VCu4SCl6 [F-43m]
functional: r²SCAN+U
bulk modulus B0: 48 GPa

BBr3 [P63/m]
functional: r²SCAN+D4
density: 3.36 g/cm³
energy relative to competing phases: -391 meV/atom
observed: density = 3.41 g/cm³ (hexagonal, calculated from unit cell)

CoPdSb4 (cobalt palladium antimonide) [P2/m]
functional: r2SCAN
average volume per atom: 22.0 Å3/atom

BaIrGe3 [I4mm]
functional: r2SCAN
formation energy from the elements: -0.56 eV/atom

CdCl2-type MnCl2, double counting: following, kelvin: 600
functional: PBEsol+DMFT at 600 K
proportion of states on the magnetic ions at the poorer edge of the DMFT band gap, defined as 0 if the gap is absent or set by a broad band: 51 %
mean long-time local moment on manganese in dynamical mean-field theory: 4.9 Bohr magnetons

K2CoPdF6 (potassium cobalt palladium fluoride) [P21/c]
functional: r²SCAN+U
theoretical minimum direct band gap: 2.34 eV

NiCo4VHf2B2 [P4/mbm]
functional: r2SCAN
site magnetic moment (max.): 1.01 Bohr magnetons
net magnetization: 0.43 T
abs((N_↑ − N_↓)/(N_↑ + N_↓)) at EF: 81 %
lowest energy among non-FM spin configurations, referenced to FM: 8.1 meV per magnetic atom

Na3BN2 [P21/c]
functional: r2SCAN
formation energy from the elements: -0.65 eV/atom